Calculated properties

| crystal | symmetry | case | theory | remark | result |
|---|---|---|---|---|---|
| Ba₂SeF₂ | No. 139 | at T = 600 K | r2SCAN+rVV10 | - | 100 × F_cubic/F_harmonic at classical thermal displacements 28; Γ_4ph as a percentage of Γ_total for heat-carrying phonons 22; tunnelling contribution as a percentage of thermal conductivity 8 |
| AgCrF₄ | No. 14 | - | r2SCAN+U | - | Ag phonon band center 73 cm-1; Cr phonon band center 336 cm-1; F phonon band center 305 cm-1 |
| Cu₂CdSiSe₄ | No. 121 | - | DFT-r2SCAN | signs depend on the cell's orientation | piezoelectric charge constant (d14) -5.2 pC/N; piezoelectric charge constant (d36) -2.0 pC/N |
| Cu₃Mo₂O₉ | No. 2 | - | DFT-r2SCAN | - | rms vibrational amplitude of Cu in the a direction at 298 K 0.099 Å; square root of the b-axis mean-square displacement of Cu at 298 K 0.124 Å; 298 K rms displacement ⟨u_c²⟩^(1/2) of copper atoms 0.097 Å; rms vibrational amplitude of Mo in the a direction at 298 K 0.088 Å; square root of the b-axis mean-square displacement of Mo at 298 K 0.107 Å; 298 K rms displacement ⟨u_c²⟩^(1/2) of molybdenum atoms 0.085 Å |
| InSiS3 | C2/m | at 600 K | r2SCAN+rVV10 | - | frequency ω at which the normalized cumulative κL of 100 nm grains reaches 50% 95 cm-1; frequency ω at which the normalized cumulative κL of 100 nm grains reaches 90% 421 cm-1 |
| NaZn₂(HPO₄)(PO₄) | No. 2 | - | DFT-HSE06 | - | clamped-ion dielectric permittivity ε(∞) 2.37; refractive index (RI) 1.54; birefringence δ 0.033; optical reflectivity at photon energies below Eg 0.045; electronic part of the polarisability (αel) 13.4 Å³ per formula unit |
| MgBeSe2 | I-42d | electrons | HSE06 + spin-orbit coupling | - | absolute Seebeck coefficient S(T = 900 K) at doping level N = 1e+18 cm⁻³ -527 μV K⁻¹; absolute Seebeck coefficient S(T = 900 K) at doping level N = 1e+19 cm⁻³ -332 μV K⁻¹; absolute Seebeck coefficient S(T = 900 K) at doping level N = 1e+20 cm⁻³ -165 μV K⁻¹ |
| Eu₂BrClF₂ | No. 99 | - | DFT-r2SCAN | - | Eu phonon band center 96 cm-1; Br phonon band center 109 cm-1; Cl phonon band center 144 cm-1; F phonon band center 252 cm-1 |
| CoPt8 | I4/mmm | - | DFT-r2SCAN | - | Co phonon band center 170 cm-1; Pt phonon band center 123 cm-1 |
| Ba8SrB6N12 | Pm-3m | electrons | r2SCAN + spin-orbit coupling | - | peak thermoelectric power factor per relaxation time at 300 K for a thermopower magnitude of 100 μV/K or more 10 ×10¹⁰ W/(m K² s) |
| CuInP2Se6 | P-31c | electrons | HSE06 + spin-orbit coupling | - | absolute Seebeck coefficient S(T = 600 K) at doping level N = 1e+18 cm⁻³ -384 μV K⁻¹; absolute Seebeck coefficient S(T = 600 K) at doping level N = 1e+19 cm⁻³ -198 μV K⁻¹; absolute Seebeck coefficient S(T = 600 K) at doping level N = 1e+20 cm⁻³ -96 μV K⁻¹ |
| Y4N2Te2S | C2/m | at 600 K | DFT-r2SCAN | - | frequency at 50% cumulative lattice thermal conductivity 57 cm-1; frequency at 90% cumulative lattice thermal conductivity 172 cm-1 |
| CuBO₂ | No. 122 | n-type conduction | HSE06 + spin-orbit coupling | - | maximum PF/τ at 300 K 3.0 ×10¹⁰ W/(m K² s); maximum PF/τ at 600 K 8.4 ×10¹⁰ W/(m K² s); maximum PF/τ at 900 K 15 ×10¹⁰ W/(m K² s) |
| half-Heusler YNiBi | F-43m | at 600 K | DFT-r2SCAN | - | 100 × F_cubic/F_harmonic at classical thermal displacements 21; Γ_4ph as a percentage of Γ_total for heat-carrying phonons 10; tunnelling contribution as a percentage of thermal conductivity 2 |
| Cu(AsF6)F | Imma | - | r2SCAN and HSE06 | - | wavenumber ν̃ of the most intense IR line 607 cm-1; integrated molar absorption coefficient of the strongest IR band 565 km/mol; IR intensity summed over all modes 1993 km/mol; highest polar LO phonon frequency 792 cm-1 |
| NH₄Fe(HCO₂)Cl₂ | No. 15 | - | r2SCAN+U+rVV10 | - | dν/dP of the highest-wavenumber mode 2.4 cm-1/GPa; Grueneisen coefficient of the highest-lying vibrational mode 0.02; B0 21 GPa |
| Hf3BN2 | Immm | - | DFT-r2SCAN | - | relative change in cell parameter a (%) for a relative volume change of 1% 0.33; percent change in lattice parameter b per 1% change in volume 0.34; per cent change in c-axis length for a unit-cell volume change of 1 per cent 0.34 |
| CrWF₆ | No. 148 | at T = 300 K | r2SCAN+U | - | 100 × F_cubic/F_harmonic at classical thermal displacements 18; Γ_4ph as a percentage of Γ_total for heat-carrying phonons 10; tunnelling contribution as a percentage of thermal conductivity 3 |
| LiRhO2 | Fd-3m | - | DFT-r2SCAN | - | clamped-ion dielectric permittivity ε(∞) 6.14; ε_ionic 17.6; refractive index (RI) 2.48; birefringence δ 0.000; optical reflectivity at photon energies below Eg 0.181; electronic part of the polarisability (αel) 5.74 Å³ per formula unit |
| Ba2LuInSe5 | Cmc21 | at 300 K | r2SCAN+rVV10 | - | frequency at 50% cumulative lattice thermal conductivity 34 cm-1; frequency at 90% cumulative lattice thermal conductivity 89 cm-1 |
| HgCd₂S₃ | No. 36 | - | r2SCAN and r2SCAN+rVV10 | - | largest component of the Pockels tensor 6.94 pm/V; maximum electro-optic figure of merit n³r 112 pm/V; largest n³r divided by the dielectric constant along the field 9.20 pm/V |
| La₅InS₈ | No. 82 | at T = 600 K | DFT-r2SCAN | - | 100 × F_cubic/F_harmonic at classical thermal displacements 23; Γ_4ph as a percentage of Γ_total for heat-carrying phonons 16; tunnelling contribution as a percentage of thermal conductivity 44 |
| Rb₂CaP₂O₆ | No. 166 | at T = 600 K | DFT-r2SCAN | - | lattice thermal conductivity 1.3 W/(m K); lattice thermal conductivity without isotope scattering 1.3 W/(m K); lattice thermal conductivity at a crystallite size of 100 nm 1.2 W/(m K); phonon thermal diffusivity 0.53 mm²/s; volumetric heat capacity at constant volume 2.38 MJ/(m³ K); heat-capacity-weighted anharmonic linewidth (% of frequency) 6.5 |
| h-boron nitride | - | p-type conduction | HSE06 + spin-orbit coupling | - | absolute Seebeck coefficient S(T = 900 K) at doping level N = 1e+18 cm⁻³ 826 μV K⁻¹; absolute Seebeck coefficient S(T = 900 K) at doping level N = 1e+19 cm⁻³ 628 μV K⁻¹; absolute Seebeck coefficient S(T = 900 K) at doping level N = 1e+20 cm⁻³ 429 μV K⁻¹; absolute Seebeck coefficient S(T = 900 K) at doping level N = 1e+21 cm⁻³ 230 μV K⁻¹ |